First-principles data

[PBEsol] titanous fluoride in Pm-3m: a-axis length = 3.903 Å, volumetric mass density = 2.928 g/cm3, mean nearest-neighbour (NN) spacing = 1.952 Å; vs observed: TiF3 (R-3c): density 2.98 g/cm³
[PBEsol] ordered Cd0.125Hg0.875Te in C2/m, at a pressure of 0.5 GPa: a-axis length = 27.77 Å, unit-cell edge length b = 4.236 Å, c = 7.353 Å, volumetric mass density = 9.781 g/cm3, mean nearest-neighbour (NN) spacing = 2.987 Å, shortest Hg–neighbor distance in the first coordination shell = 2.989 Å
[HSE06] Ga2TeSe4 in I4/m, -1% uniaxial strain along [001]: a-axis length = 7.698 Å, c = 6.386 Å, volumetric mass density = 5.116 g/cm3, mean nearest-neighbour (NN) spacing = 2.482 Å, shortest Ga–neighbor distance in the first coordination shell = 2.427 Å, maximum first-shell bond length around gallium = 2.427 Å
[r2SCAN] NiRuW2 in P4/mmm: a-axis length = 3.818 Å, c = 3.828 Å, volumetric mass density = 15.70 g/cm3, mean nearest-neighbour (NN) spacing = 2.700 Å